At the r²SCAN level, H at the Al Σ3 (112)[1-10] symmetric tilt GB (fcc) (energetically preferred interstitial position, 0.78 nm² of boundary area per solute atom) (remark: this method missed its lab check) shows a segregation energy relative to an interstitial site in bulk Al (negative = favorable segregation) of -0.34 eV.